Relaxed structures from a DFT study of the aqueous cleavage of the Si-N bond of Si(NH2)2-NH in the ring Si(NH2)2NH(SiH2NH)2 (a cluster model of silicon nitride) by H3PO4; 3 further explicit waters

They can include metastable forms and fragments. Learned potentials proposed many of the starting structures.

A reactant or product on its own (14 H, 5 N, 4 O, 1 P and 3 Si atoms, singlet), relaxed in B3LYP-D4 in a continuum of water:
27
pbc="F F F"
N 1.293 -0.641 -2.617
Si 2.65 -0.153 -1.614
N 2 0.296 -0.055
Si 0.946 1.689 0.172
N -0.273 1.436 1.355
Si -1.745 0.55 1.249
N -3.162 1.268 0.64
N -2.079 -0.052 2.793
O -1.399 -0.578 0.04
P -0.781 -2.026 0.009
O -1.65 -3.079 0.569
O 0.572 -1.914 0.824
O -0.43 -2.272 -1.492
H 1.581 -1.154 -3.456
H 0.708 0.136 -2.938
H 3.397 0.964 -2.24
H 3.53 -1.327 -1.446
H 2.704 0.216 0.688
H 0.362 1.909 -1.172
H 1.741 2.86 0.604
H -0.161 1.987 2.207
H -3.272 1.41 -0.362
H -3.613 2.016 1.163
H -1.345 -0.326 3.439
H -2.975 -0.472 3.025
H 1.137 -1.127 0.549
H 0.262 -1.615 -1.932
